Calculated properties

Crystal & Space group & Case & Functional & net spin moment [μB per atom] \\
\hline
Mn2As & P4/nmm & on the lattice of Mn2Sb & DFT (r2SCAN) & 2.78 \\
NiSiO$_3$ (nickel metasilicate) & R$\bar{3}$ & uniaxial ε_[0001] = -2.25%, ε$_⊥$ = 0 & DD-RSH-CAM & 0.40 \\